DFT results

According to r2SCAN meta-GGA, cubic intermetallic Ti₆PtIn in Pm3̄ (at 6 GPa) has a unit cell dimension a of 5.053 Å, a density of 7.684 g/cm3, a mean NN distance of 2.525 Å, a shortest bond length from In to its first coordination sphere of 2.848 Å, a distance from In to its farthest first-shell neighbor of 2.848 Å and a relative change in volume ΔV/V0 of -3.917 %.

At the HSEsol level, CsKGe2As2 in P3m1 shows a theoretical energy gap of 0.5 eV.

According to r2SCAN meta-GGA, orthorhombic intermetallic Co₂PtAl₄ in Imm2 has a θD^el of 423.9 K.

According to HSE06 hybrid DFT, cubic Rb₂MgCdF₆ (rubidium magnesium cadmium fluoride) in Fm3̄m has a theoretical energy gap of 7.1 eV.

According to DFT-LDA, tetragonal CaIn₂Sb (calcium indium antimonide) in P4/mmm (at 1.5 GPa) has an electronic density of states near the Fermi level (within about 0.2 eV) of 0.432 states/eV per atom and an average electron speed at the Fermi level of 7.516 10⁵ m/s.

At the r2SCAN meta-GGA level, Ta2Nb4As3Sb3 in Cm shows a density of 9.448 g/cm3, a mean NN distance of 2.667 Å, a unit cell dimension a of 12.65 Å, a unit cell dimension b of 3.551 Å, a length of lattice vector c of 10.80 Å and a lattice parameter β (conventional cell) of 106.6 °.

At the r2SCAN meta-GGA level, tetragonal Mo₂VSi₂ (molybdenum vanadium silicide) in P4/mbm ((001) plane strained biaxially by +1.2%) shows an atomic volume of 14 A^3/atom.

At the PBEsol+SOC level, monoclinic intermetallic Na₆CdSn₂ in C2/m shows an electronic density of states near the Fermi level (within about 0.2 eV) of 0.154 states/eV per atom.

At the vdW-DF2 level, hexagonal intermetallic HfSn₂ in P6₄22 shows a theoretical energy gap of 0.0 eV.

According to DFT (PBEsol), orthorhombic Cd₄SnSe₂Te₃ in Imm2 (at the lattice parameters of Pb₄SnSe₂Te₃) has an electronic density of states near the Fermi level (within about 0.2 eV) of 0.186 states/eV per atom.

At the r2SCAN meta-GGA level, monoclinic RbTaP₂O₈ in C2/m (+0.5% uniaxial deformation along [001]) (remark: doubtful) shows a direction-averaged hole mass mh (harmonic mean) of 3.596 m0.

At the DFT (PBEsol) level, BaCaCu2As2 in P-3m1 shows an atomic volume of 22 A^3/atom.

At the r²SCAN+rVV10 level, rhombohedral ScBiS₃ (scandium bismuth sulfide) in R3c shows a direction-averaged hole mass mh (harmonic mean) of 0.982 m0.

According to DFT (PBEsol), hexagonal Mg₃Zn₄Si₂ (magnesium zinc silicide) in P6̄2m (remark: without LO-TO splitting) has a highest phonon wavenumber at q = 0 (without LO–TO splitting) of 303 cm^-1.

According to r2SCAN meta-GGA, MgZn4S4Te in I-4m2 has a density of 4.119 g/cm3, a mean NN distance of 2.394 Å, a unit cell dimension a of 3.966 Å, a length of lattice vector c of 27.76 Å and a Zn-site bond length averaged over the 4 nearest neighbours of 2.420 Å.

At the HSEsol level, cubic intermetallic MgIrNiGa in F4̄3m shows an electronic density of states near the Fermi level (within about 0.2 eV) of 0.317 states/eV per atom and an average electron speed at the Fermi level of 7.493 10⁵ m/s.